First-principles data

Q: What does MACE-MPA-0 (machine-learned potential) give for Ni₂GaS₃ in No. 9?
A: The formation energy is -0.5 eV/atom.

Q: What does r²SCAN give for AgAuCu₄I₄Br₄ in No. 44?
A: The formation energy is -0.4 eV/atom.

Task: estimate the PET-OMat-S (machine-learned potential) result for IrIn5 in I4/mcm.
Answer: formation energy -0.1 eV/atom

Q: What does PET-OMAD-S (machine-learned potential) give for GaAl₃As₂Sb₂ in No. 156?
A: The formation energy is -0.2 eV/atom.